rhombohedral LaIr3 (space group R-3m), at 8 GPa
functional: DFT-PBEsol
average DOS within approximately ±0.4 eV of the Fermi level: 0.873 states/eV per atom

orthorhombic HfSi5C4Ge2 (space group Pmm2)
functional: DFT-PBE
remark: doubtful: the average over energy may be far from the value at the Fermi level itself, and can even change the other way
average DOS within approximately ±0.4 eV of the Fermi level: 0.186 states/eV per atom

trigonal CrSSe (space group P3m1), +1% biaxial strain in the (0001) plane
functional: rev-vdW-DF2
average DOS within approximately ±0.4 eV of the Fermi level: 0.598 states/eV per atom
spin polarization ratio near the Fermi energy: 75.18 %
maximum local spin moment: 2.441 μ_B
strain energy: 1.362 meV per atom
average in-plane normal stress (+ tensile, − compressive): 1.288 GPa

tetragonal MnFeNi (space group I4mm)
functional: DFT-PBE
average DOS within approximately ±0.4 eV of the Fermi level: 1.188 states/eV per atom
maximum local spin moment: 2.131 μ_B

orthorhombic Au2AgInSn4 (space group Pmn2_1), at 0.5 GPa
functional: SCAN
average DOS within approximately ±0.4 eV of the Fermi level: 0.406 states/eV per atom

rhombohedral antimony (space group R-3m), started as R-3m
functional: PBEsol+D3(BJ)
remark: doubtful
average DOS within approximately ±0.4 eV of the Fermi level: 0.207 states/eV per atom

tetragonal TiTaNb5N7 (space group I4mm), at 4 GPa
functional: PW91
average DOS within approximately ±0.4 eV of the Fermi level: 0.444 states/eV per atom

orthorhombic ordered TaHf0.5Ti0.5O4 (space group Immm)
functional: DFT-PBE
average DOS within approximately ±0.4 eV of the Fermi level: 0.435 states/eV per atom
spin polarization ratio near the Fermi energy: 41.91 %
maximum local spin moment: 0.560 μ_B

rhombohedral Ta2WCo9 (space group R3m)
functional: PW91
average DOS within approximately ±0.4 eV of the Fermi level: 0.936 states/eV per atom

triclinic PtSn3P2 (space group P1), -1.6% biaxial strain in the (001) plane
functional: DFT-PBE
average DOS within approximately ±0.4 eV of the Fermi level: 0.156 states/eV per atom

tetragonal InAgO (space group P-42m)
functional: DFT (LDA)
average DOS within approximately ±0.4 eV of the Fermi level: 0.214 states/eV per atom

tetragonal Fe2IrPd (space group P4/mmm), +1.6% biaxial strain in the (001) plane
functional: revPBE
remark: doubtful: the average over energy may be far from the value at the Fermi level itself, and can even change the other way
average DOS within approximately ±0.4 eV of the Fermi level: 0.759 states/eV per atom

cubic Ag3CdNiSe4 (space group P-43m), spins alternating (110) planes
functional: DFT-PBE
average DOS within approximately ±0.4 eV of the Fermi level: 0.744 states/eV per atom
maximum local spin moment: 0.622 μ_B

monoclinic ordered Zr0.5Ti0.5GeSi (space group P2), +1% biaxial strain in the (001) plane
functional: DFT (LDA)
average DOS within approximately ±0.4 eV of the Fermi level: 0.381 states/eV per atom

hexagonal VTaC2 (space group P-6), -2.4% biaxial strain in the (11-20) plane
functional: DFT-PBEsol
remark: doubtful: the average over energy may be far from the value at the Fermi level itself, and can even change the other way
average DOS within approximately ±0.4 eV of the Fermi level: 0.570 states/eV per atom

monoclinic Ti3CuAl2 (space group P2/m)
functional: DFT (LDA)
average DOS within approximately ±0.4 eV of the Fermi level: 0.925 states/eV per atom